MgZnSi₂Sb₂P₂ (C2)
functional: HSE06
mean nearest-neighbour (NN) distance of phosphorus for a coordination number of 4: 2.407 angstrom
mean nearest-neighbour (NN) distance of antimony for a coordination number of 4: 2.615 angstrom

Ga₃AlP₂N₂ (Pm)
functional: HSE06
mean nearest-neighbour (NN) distance of phosphorus for a coordination number of 4: 2.326 angstrom
mean nearest-neighbour (NN) distance of nitrogen for a coordination number of 4: 1.991 angstrom

Ga3AlAsSbP2 (Pmm2)
functional: HSE06
mean nearest-neighbour (NN) distance of phosphorus for a coordination number of 4: 2.408 angstrom

GaAl₃P₃As (Pm)
functional: r²SCAN
mean nearest-neighbour (NN) distance of phosphorus for a coordination number of 4: 2.379 angstrom

In₂Ga₂AsP₃ (Pm)
functional: r²SCAN
mean nearest-neighbour (NN) distance of phosphorus for a coordination number of 4: 2.465 angstrom